Task: estimate the DFT-HSE06 result for LaSb3Se6 (P21/m).
Answer: formation energy from the elements -0.72 eV atom⁻¹

Q: What does DFT-r2SCAN give for CoGe53 (cobalt germanide) (F-43m)?
A: The formation energy from the elements is 0.03 eV atom⁻¹.

Task: estimate the r²SCANh result for Ca7SnNb16O32 (calcium tin niobium oxide) (Cm).
Answer: formation energy from the elements -2.84 eV atom⁻¹

Task: estimate the r²SCAN+rVV10 result for CoGa2Se4 (cobalt gallium selenide) (P-3m1).
Answer: formation energy from the elements -0.56 eV atom⁻¹